First-principles data

[r2SCAN+rVV10] C12H30IN6NaO6 (space group #148): electron density-of-states effective mass = 0.66 m₀, effective density of states at the conduction band edge at 300 K = 1.3e+19 cm⁻³, E_CB2 − E_CB1 = 1.41 eV, mh* = 15 m₀, hole density-of-states effective mass = 12 m₀, 300 K effective density of valence-band states NV = 1e+21 cm⁻³